First-principles data

When BaCuMnSe3 (P21/m, No. 11) is calculated with vdW-DF (remark: doubtful: it includes the strain energy of another functional's geometry), the enthalpy of formation is -0.9 eV atom⁻¹.
We ran PBEsol+DMFT on HfVZr3S10 (P3m1) and found that its largest screened d-shell local moment in the paramagnetic phase is 1.059 μ_B, its largest equal-time local magnetic moment of any d shell is 1.926 μ_B and its quasiparticle mass renormalization is 1.988.
When Bi3GaS3Te3 (Pm) (-1.2% biaxial strain in the (001) plane) is calculated with r2SCAN+rVV10, the onset of the high-absorption region (α ≥ 10/μm) is 1.764 eV, the reflectivity R(λ = 589 nm) is 46.81 %, the 589 nm refractive index is 4.940, the k (589 nm) is 1.365, the 193 nm refractive index is 0.963 and the k (193 nm) is 1.614.
We ran r²SCAN on InB4P3Sb2 (R3m) and found that its mean density of states in a window of roughly ±0.2 eV centred on E_F is 0.057 states/eV per atom.
We ran r²SCAN on In2SnS (P1, No. 1) and found that its mean density of states in a window of roughly ±0.4 eV centred on E_F is 0.203 states/eV per atom and its relative energy E_rel (reference: I-42d ordering) is 55.72 meV per atom.
When PtNi3Ge4 (Pm, No. 6) (+1.5% strain applied along the [010] axis) is calculated with GGA-PBEsol, the mean density of states in a window of roughly ±0.2 eV centred on E_F is 0.317 states/eV per atom, the strain energy is 1.072 meV per atom and the uniaxial normal stress (compression negative) is 1.585 GPa.
We ran GW (G₀W₀@r2SCAN) on SrLaAlO4 (I4mm) and found that its calculated minimum direct band gap is 5.216 eV.
We ran GGA-PBEsol on GaBN2 (P3m1, No. 156) (+1% equibiaxial strain in (0001)) and found that its directional harmonic mean hole mass ⟨1/m_h*⟩⁻¹ is 0.702 m_e, its strain energy is 2.642 meV per atom and its mean in-plane normal stress in the tension-positive convention is 5.075 GPa.
We ran HSE12 on HfFeAl5 (P4/mmm, No. 123) (at 10 GPa) and found that its mean density of states in a window of roughly ±0.2 eV centred on E_F is 0.249 states/eV per atom.
When ZrRh3B (Pm-3m, No. 221) is calculated with HSE, the calculated E_gap is 0.0 eV.
We ran OFR2 on HfV2N (P4/nmm, No. 129) and found that its enthalpy of formation is -1.0 eV atom⁻¹.
We ran GGA-PBEsol on Bi3Sb2S2 (C2/m, No. 12) and found that its enthalpy of formation is -0.1 eV atom⁻¹.